Calculated properties

PET-OMAD-S (machine-learned potential) run on CdGeN2 in R3m, +1% biaxial strain in the (0001) plane finished: E(ε) − E(0) = 1.640 meV/atom, average in-plane stress (σ_xx + σ_yy)/2 (tensile > 0) = 1.983 GPa